DFT results

the Bethe-Salpeter equation (on r²SCAN's bands) run on alpha-Zn2V2O7, gap: HSE06 finished: binding energy of the lowest singlet exciton by the Bethe-Salpeter equation = 1.130 eV, height of the first bright exciton above the lowest singlet = 0.000 meV, separation of the lowest singlet from the first that isn't dark = 0.000 meV, total oscillator strength of the first bright exciton = 0.13 per nm³, best-polarised oscillator strength of the first bright exciton = 0.4 per nm³, height of the lowest singlet exciton above the lowest triplet = 178.2 meV
the Bethe-Salpeter equation (on r²SCAN's bands) run on Sr7SnTa32O88 [#149], gap: HSE06 finished: binding energy of the lowest singlet exciton by the Bethe-Salpeter equation = 0.566 eV, height of the lowest singlet exciton above the lowest triplet = 19.1 meV
the Bethe-Salpeter equation (on r²SCAN's bands) run on KCd(CO3)F [#188], gap: HSE06 finished: binding energy of the lowest singlet exciton by the Bethe-Salpeter equation = 0.939 eV, height of the first bright exciton above the lowest singlet = 858 meV, separation of the lowest singlet from the first that isn't dark = 574 meV, total oscillator strength of the first bright exciton = 1.24 per nm³, best-polarised oscillator strength of the first bright exciton = 1.9 per nm³, height of the lowest singlet exciton above the lowest triplet = 247.6 meV
the Bethe-Salpeter equation (on r²SCAN's bands) run on CdNi7C32O32 [#146], gap: G0W0 finished: binding energy of the lowest singlet exciton by the Bethe-Salpeter equation = 1.881 eV, height of the first bright exciton above the lowest singlet = 736 meV, separation of the lowest singlet from the first that isn't dark = 0.000 meV, total oscillator strength of the first bright exciton = 0.33 per nm³, best-polarised oscillator strength of the first bright exciton = 0.5 per nm³, height of the lowest singlet exciton above the lowest triplet = 901.1 meV
the Bethe-Salpeter equation (on r²SCAN's bands) run on CaZnSi2O6 clinopyroxene, gap: G0W0 finished: binding energy of the lowest singlet exciton by the Bethe-Salpeter equation = 0.680 eV, height of the first bright exciton above the lowest singlet = 294 meV, separation of the lowest singlet from the first that isn't dark = 294 meV, total oscillator strength of the first bright exciton = 0.73 per nm³, best-polarised oscillator strength of the first bright exciton = 2.2 per nm³
the Bethe-Salpeter equation (on r²SCAN's bands) run on NASICON-type PbTi4(PO4)6, gap: HSE06 finished: binding energy of the lowest singlet exciton by the Bethe-Salpeter equation = 1.261 eV, height of the first bright exciton above the lowest singlet = 0.000 meV, separation of the lowest singlet from the first that isn't dark = 0.000 meV, total oscillator strength of the first bright exciton = 0.12 per nm³, best-polarised oscillator strength of the first bright exciton = 0.3 per nm³, height of the lowest singlet exciton above the lowest triplet = 132.0 meV
the Bethe-Salpeter equation (on r²SCAN's bands) run on Rb24Cd7SnI40 [#119] finished: binding energy of the lowest singlet exciton by the Bethe-Salpeter equation = 1.147 eV, height of the lowest singlet exciton above the lowest triplet = 819.7 meV
the Bethe-Salpeter equation (on r²SCAN's bands) run on wolframite InTaO4 [P2/c], gap: HSE06 finished: binding energy of the lowest singlet exciton by the Bethe-Salpeter equation = 0.748 eV, height of the first bright exciton above the lowest singlet = 106 meV, separation of the lowest singlet from the first that isn't dark = 106 meV, total oscillator strength of the first bright exciton = 0.14 per nm³, best-polarised oscillator strength of the first bright exciton = 0.4 per nm³, height of the lowest singlet exciton above the lowest triplet = 119.9 meV
the Bethe-Salpeter equation (on r²SCAN's bands) run on SbB3O6 [#5], gap: HSE06 finished: binding energy of the lowest singlet exciton by the Bethe-Salpeter equation = 1.135 eV, height of the first bright exciton above the lowest singlet = 0.000 meV, separation of the lowest singlet from the first that isn't dark = 0.000 meV, total oscillator strength of the first bright exciton = 2.78 per nm³, best-polarised oscillator strength of the first bright exciton = 8.3 per nm³, height of the lowest singlet exciton above the lowest triplet = 1215.3 meV
the Bethe-Salpeter equation (on r²SCAN's bands) run on Pb2HfTiO6 [#107] finished: binding energy of the lowest singlet exciton by the Bethe-Salpeter equation = 0.308 eV, height of the first bright exciton above the lowest singlet = 186 meV, height of the lowest singlet exciton above the lowest triplet = 15.5 meV
the Bethe-Salpeter equation (on r²SCAN's bands) run on Li2CaSiO4 [#121], gap: G0W0 finished: binding energy of the lowest singlet exciton by the Bethe-Salpeter equation = 1.127 eV, height of the first bright exciton above the lowest singlet = 124 meV, separation of the lowest singlet from the first that isn't dark = 124 meV, total oscillator strength of the first bright exciton = 1.00 per nm³, best-polarised oscillator strength of the first bright exciton = 1.5 per nm³, height of the lowest singlet exciton above the lowest triplet = 271.5 meV
the Bethe-Salpeter equation (on r²SCAN's bands) run on C6O2F4 [P21/c], gap: G0W0 finished: binding energy of the lowest singlet exciton by the Bethe-Salpeter equation = 1.877 eV, height of the first bright exciton above the lowest singlet = 997 meV, separation of the lowest singlet from the first that isn't dark = 45 meV, total oscillator strength of the first bright exciton = 0.23 per nm³, best-polarised oscillator strength of the first bright exciton = 0.7 per nm³, height of the lowest singlet exciton above the lowest triplet = 757.3 meV
the Bethe-Salpeter equation (on r²SCAN's bands) run on LiNbO3-type LiTaO3 finished: binding energy of the lowest singlet exciton by the Bethe-Salpeter equation = 0.713 eV, height of the first bright exciton above the lowest singlet = 182 meV, separation of the lowest singlet from the first that isn't dark = 0.000 meV, total oscillator strength of the first bright exciton = 1.35 per nm³, best-polarised oscillator strength of the first bright exciton = 2.0 per nm³, height of the lowest singlet exciton above the lowest triplet = 166.9 meV
the Bethe-Salpeter equation (on r²SCAN's bands) run on KGe2N3 [#36], gap: HSE06 finished: binding energy of the lowest singlet exciton by the Bethe-Salpeter equation = 0.160 eV, separation of the lowest singlet from the first that isn't dark = 160 meV
the Bethe-Salpeter equation (on r²SCAN's bands) run on SbBr3 [#62], gap: HSE06 finished: binding energy of the lowest singlet exciton by the Bethe-Salpeter equation = 0.711 eV, height of the first bright exciton above the lowest singlet = 0.000 meV, separation of the lowest singlet from the first that isn't dark = 0.000 meV, total oscillator strength of the first bright exciton = 0.19 per nm³, best-polarised oscillator strength of the first bright exciton = 0.6 per nm³, height of the lowest singlet exciton above the lowest triplet = 536.6 meV
the Bethe-Salpeter equation (on r²SCAN's bands) run on Sr2CaTeO6 [#14], gap: HSE06 finished: binding energy of the lowest singlet exciton by the Bethe-Salpeter equation = 1.199 eV, height of the first bright exciton above the lowest singlet = 838 meV, separation of the lowest singlet from the first that isn't dark = 722 meV, height of the lowest singlet exciton above the lowest triplet = 304.4 meV
the Bethe-Salpeter equation (on r²SCAN's bands) run on Zr3SnO7 [#4], gap: HSE06 finished: binding energy of the lowest singlet exciton by the Bethe-Salpeter equation = 0.718 eV, separation of the lowest singlet from the first that isn't dark = 204 meV, height of the lowest singlet exciton above the lowest triplet = 406.7 meV
the Bethe-Salpeter equation (on r²SCAN's bands) run on Li2CdGeO4 [Pmn21] finished: binding energy of the lowest singlet exciton by the Bethe-Salpeter equation = 0.466 eV, height of the first bright exciton above the lowest singlet = 0.000 meV, separation of the lowest singlet from the first that isn't dark = 0.000 meV, total oscillator strength of the first bright exciton = 0.83 per nm³, best-polarised oscillator strength of the first bright exciton = 2.5 per nm³
the Bethe-Salpeter equation (on r²SCAN's bands) run on Pb6GeO8 [#186], gap: HSE06 finished: binding energy of the lowest singlet exciton by the Bethe-Salpeter equation = 0.361 eV, height of the first bright exciton above the lowest singlet = 38 meV, separation of the lowest singlet from the first that isn't dark = 38 meV, total oscillator strength of the first bright exciton = 0.11 per nm³, best-polarised oscillator strength of the first bright exciton = 0.2 per nm³
the Bethe-Salpeter equation (on r²SCAN's bands) run on LaYO2(O2) [#8], gap: HSE06 finished: binding energy of the lowest singlet exciton by the Bethe-Salpeter equation = 1.904 eV, height of the first bright exciton above the lowest singlet = 0.000 meV, separation of the lowest singlet from the first that isn't dark = 0.000 meV, total oscillator strength of the first bright exciton = 0.16 per nm³, best-polarised oscillator strength of the first bright exciton = 0.5 per nm³, height of the lowest singlet exciton above the lowest triplet = 1015.0 meV
the Bethe-Salpeter equation (on r²SCAN's bands) run on Mg3SeS2 [#9] finished: binding energy of the lowest singlet exciton by the Bethe-Salpeter equation = 0.242 eV, height of the first bright exciton above the lowest singlet = 0.000 meV, separation of the lowest singlet from the first that isn't dark = 0.000 meV, total oscillator strength of the first bright exciton = 0.79 per nm³, best-polarised oscillator strength of the first bright exciton = 2.4 per nm³, height of the lowest singlet exciton above the lowest triplet = 23.0 meV
the Bethe-Salpeter equation (on r²SCAN's bands) run on orthorhombic LaScO3 [#62], gap: HSE06 finished: binding energy of the lowest singlet exciton by the Bethe-Salpeter equation = 0.511 eV, height of the first bright exciton above the lowest singlet = 5 meV, separation of the lowest singlet from the first that isn't dark = 5 meV, total oscillator strength of the first bright exciton = 0.36 per nm³, best-polarised oscillator strength of the first bright exciton = 1.1 per nm³, height of the lowest singlet exciton above the lowest triplet = 34.0 meV
the Bethe-Salpeter equation (on r²SCAN's bands) run on palmierite-type Ba3V2O8, gap: HSE06 finished: binding energy of the lowest singlet exciton by the Bethe-Salpeter equation = 2.170 eV, separation of the lowest singlet from the first that isn't dark = 91 meV, height of the lowest singlet exciton above the lowest triplet = 346.3 meV
the Bethe-Salpeter equation (on r²SCAN's bands) run on double perovskite Ba2InTaO6, gap: HSE06 finished: binding energy of the lowest singlet exciton by the Bethe-Salpeter equation = 1.116 eV, height of the first bright exciton above the lowest singlet = 454 meV, separation of the lowest singlet from the first that isn't dark = 454 meV, total oscillator strength of the first bright exciton = 4.31 per nm³, best-polarised oscillator strength of the first bright exciton = 4.3 per nm³, height of the lowest singlet exciton above the lowest triplet = 251.4 meV